Computed values

crystal  symmetry  theory  formation energy [eV per atom]
MoPtCaO6  P312  r2SCAN+rVV10  -1.9
AlZn6CuTe2S6  Cm  DFT-r2SCAN  -0.8
Ga4Co3  Amm2  DFT-r2SCAN  -0.1
CdZnSeS  R3m  DFT-r2SCAN  -0.8